r2SCAN on HSE06 geometries run on monoclinic ZrO2 in P21/c, Cl–Hf defect pair (Cl_O–Hf_Zr), charge 0, spin 1/2, on the O site with 3 Zr at a mean 2.09 Å, about C1 symmetry, nucleus: Zr with 7 O at 2.06 to 2.30 Å, 3.3 Å from the atom with the most spin (remark: hardly checked against measurements for such a metal; the orbital term is left out, and may be large; the isotropic part lacks core polarization; in a test radical the isotropic part was over 25% off the all-electron value) finished: axial ⁹¹Zr hyperfine coupling b (A∥ = a + 2b) = -0.69 MHz
PBEsol on HSE06 geometries run on HfZrO4 in Pc, N on O's site next to N on O's site, polar orthorhombic phase, Hf and Zr in alternate (001) planes, charge +1, spin 1/2, on the O site with 1 Hf and 2 Zr at a mean 2.11 Å and the O site with 1 Hf and 2 Zr at a mean 2.11 Å, about C1 symmetry, nucleus: Zr with 6 O at 2.11 to 2.34 Å and 1 N at 2.19 Å, 3.03 Å from the atom with the most spin (remark: the isotropic part lacks core polarization) finished: axial ⁹¹Zr hyperfine coupling b (A∥ = a + 2b) = -8.78 MHz